Simulation summary

ScGa2Al4P7 (Imm2)
functional: DFT-PBEsol
ΔHf: -0.5 eV atom⁻¹